First-principles data

crystalline Ti3YN4 on amorphous Al2O3 with 4.5 O/nm² between them / r²SCAN (remark: a learned potential made the glass) / vacuum work function of the separated metal slab: 4.968 eV
K(100) [Im-3m]/BaZrN2(001) [P4/nmm] stack / r²SCAN+rVV10 with HSE06 band edges (remark: this method failed a lab check: a barrier's change between two metals on one substrate) / Schottky barrier Φn: 0.45 eV / Schottky barrier Φp: 1.53 eV
ML PdSe2/Os(10-10) interface / r²SCAN+rVV10 (remark: the sheet didn't stay whole) / work of adhesion W_adh for rigid separation: 5.170 J/m2 / interlayer distance: 1.706 Å / WF of the contact: 5.110 eV / vacuum level (VL) shift due to the added sheet: 0.181 eV
Si(110)–Tl interface / r²SCAN / specific interfacial energy: 0.95 J/m2
GaN(000-1)–ZrPd3 interface / r²SCAN with HSE06 band edges (remark: this method failed its lab check) / Schottky barrier Φn: 0.78 eV / Schottky barrier Φp: 2.37 eV
Ba2ZrS4(001) [I4/mmm] with a Cr3Si(100) [Pm-3n] overlayer / r²SCAN+rVV10 (remark: this method failed a lab check: work of separation) / work of separation W_sep: 1.50 J/m2
KTaO3/CaHf0.75Zr0.25O3 heterojunction on a (001) CaHf0.75Zr0.25O3 substrate / a dielectric-dependent hybrid+SOC / VBM of KTaO3 relative to CaHf0.75Zr0.25O3: 0.267 eV / calculated energy gap of KTaO3: 3.769 eV / calculated energy gap of CaHf0.75Zr0.25O3: 6.508 eV
a-HfSiO4/RhTa interface / r²SCAN (remark: a learned potential made the glass) / vacuum work function of the separated metal slab: 4.150 eV / work of adhesion Wad for rigid separation: 1.832 J/m2
a-ZrO2/Sb3Ca interface / r²SCAN (remark: a learned potential made the glass) / vacuum work function of the separated metal slab: 2.931 eV / work of adhesion Wad for rigid separation: 1.347 J/m2
Ge(001)–PdPb2 interface / r²SCAN with HSE06 band edges (remark: this method failed its lab check) / Schottky barrier Φn: 0.66 eV / Schottky barrier Φp: -0.01 eV
MgAg(111) [Pm-3m] with a FePt(101) [P4/mmm] overlayer / r²SCAN+rVV10 / work of separation W_sep: 2.59 J/m2 / shortest nearest-neighbour distance across the interface: 2.66 Å / contact potential difference: 0.87 eV
Fd-3m LaRh2(110) on Pnma CaZrO3(100) / r²SCAN+rVV10 (remark: this method failed a lab check: work of separation) / work of separation W_sep: 1.98 J/m2